Simulation summary

HSE run on monoclinic ZrO₂, Pt_Zr, charge +2, spin 1, about C1 symmetry, nucleus: Zr with 7 O at 2.06 to 2.26 Å, 4.33 Å from the atom with the most spin (remark: not checked against measurements; a lower, rearranged state exists) finished: e²qQ/h (⁹¹Zr) = -28.7 MHz, EFG asymmetry parameter η = 0.19
PBEsol on HSE06 geometries run on ordered Hf₀.₅Zr₀.₅O₂ (Pc), Hᵢ–Y_Hf center, polar orthorhombic phase, Hf and Zr in alternate (001) planes, charge -1, spin 1/2, about C1 symmetry, nucleus: Zr with 7 O at 2.10 to 2.30 Å and 1 H at 2.57 Å, with the most spin (remark: not checked against measurements; this charge is never the stable one) finished: e²qQ/h (⁹¹Zr) = 29.0 MHz